Simulation summary

211 MAX phase Hf$_{2}$AlC(10$\bar{1}$0) surface, 5.6 Å slab | DFT-HSE06 (remark: doubtful: it includes the strain energy of another functional's geometry) | surface energy per unit area: 2.46 J m⁻²
RhGeTe(010) surface [Pbca, orthorhombic], 9.6 Å slab | HISS (remark: doubtful) | work function Φ: 4.75 eV
LaZn5Ga7 [C2] | HSEsol (remark: doubtful) | DOS within ~0.4 eV of E$_{F}$: 0.306 states/eV per atom
BaAu [Pnma], Zn substituting for Au, 1 in 16 | DFT-HSE06 | energy of substitution: 1.04 eV